{"formula": "Ga2HfMo2", "sg": "P4/mbm", "xc": "r2SCAN", "unscreened plasma energy of free electrons [eV]": 2.31, "least unscreened plasma energy over polarisations [eV]": 2.07, "lowest plasmon [eV]": 19.75, "sunlight absorbed by an opaque piece [%]": 49, "daylight through a 10 nm film [%]": 20, "width of hyperbolic range [eV]": 0.00}
{"formula": "Sc6CSe5", "sg": "C2/m", "xc": "r2SCAN", "unscreened plasma energy of free electrons [eV]": 3.04, "least unscreened plasma energy over polarisations [eV]": 2.96, "lowest plasmon [eV]": 18.38, "sunlight absorbed by an opaque piece [%]": 64, "daylight through a 10 nm film [%]": 70, "width of hyperbolic range [eV]": 0.00}
{"formula": "PbPd2Sr2", "sg": "C2/c", "xc": "r2SCAN", "unscreened plasma energy of free electrons [eV]": 2.71, "least unscreened plasma energy over polarisations [eV]": 2.41, "lowest plasmon [eV]": 10.65, "plasmonic quality −ε1/ε2 at 633 nm": 0.24, "sunlight absorbed by an opaque piece [%]": 45, "daylight through a 10 nm film [%]": 37}
{"formula": "AsBiLa4Se2", "sg": "P2/m", "xc": "r²SCAN+rVV10", "unscreened plasma energy of free electrons [eV]": 3.43, "least unscreened plasma energy over polarisations [eV]": 3.28, "lowest plasmon [eV]": 1.33, "width of clear window above plasmon [eV]": 0.24, "sunlight absorbed by an opaque piece [%]": 63, "daylight through a 10 nm film [%]": 53}
{"formula": "CaPPd3", "sg": "P4/nmm", "xc": "r2SCAN", "unscreened plasma energy of free electrons [eV]": 3.43, "least unscreened plasma energy over polarisations [eV]": 3.35, "lowest plasmon [eV]": 12.37, "sunlight absorbed by an opaque piece [%]": 47, "daylight through a 10 nm film [%]": 26, "width of hyperbolic range [eV]": 0.00}
{"formula": "Sc8Ru2Zn", "sg": "Imm2", "xc": "r2SCAN", "unscreened plasma energy of free electrons [eV]": 1.84, "least unscreened plasma energy over polarisations [eV]": 1.17, "lowest plasmon [eV]": 12.63, "sunlight absorbed by an opaque piece [%]": 47, "daylight through a 10 nm film [%]": 22, "width of hyperbolic range [eV]": 0.00}
{"formula": "BaAu2InGe", "sg": "P4/nmm", "xc": "r2SCAN", "unscreened plasma energy of free electrons [eV]": 4.65, "least unscreened plasma energy over polarisations [eV]": 4.24, "lowest plasmon [eV]": 11.27, "plasmonic quality −ε1/ε2 at 633 nm": 0.11, "sunlight absorbed by an opaque piece [%]": 40, "daylight through a 10 nm film [%]": 28}
{"formula": "Al2InMg9", "sg": "P4/mmm", "xc": "r2SCAN", "unscreened plasma energy of free electrons [eV]": 7.56, "least unscreened plasma energy over polarisations [eV]": 7.25, "lowest plasmon [eV]": 11.86, "plasmonic quality −ε1/ε2 at 633 nm": 1.5, "sunlight absorbed by an opaque piece [%]": 15, "daylight through a 10 nm film [%]": 17}